Calculated properties

gas-phase reaction Si5H12 + NH3 → Si(SiH3)3(NH2) + SiH4 by transition-state theory on ωB97M-V//PBE0-D3(BJ) (remark: not checked against measurements; the barrier from the reactants' complex may be much higher) -> log10 of the rate per molecule in s⁻¹ under 100 Pa of the co-reactant (200 °C) -14.8, log10 of the rate per molecule in s⁻¹ under 100 Pa of the co-reactant (300 °C) -11.5, log10 of the rate per molecule in s⁻¹ under 100 Pa of the co-reactant (400 °C) -9.1
gas-phase reaction SiHMe3 + NH3 → SiHMe2(NH2) + CH4 by transition-state theory on PBE0-D3(BJ) (remark: not checked against measurements; the barrier from the reactants' complex may be much higher) -> log10 of the rate per molecule in s⁻¹ under 100 Pa of the co-reactant (200 °C) -19.0, log10 of the rate per molecule in s⁻¹ under 100 Pa of the co-reactant (300 °C) -15.2, log10 of the rate per molecule in s⁻¹ under 100 Pa of the co-reactant (400 °C) -12.5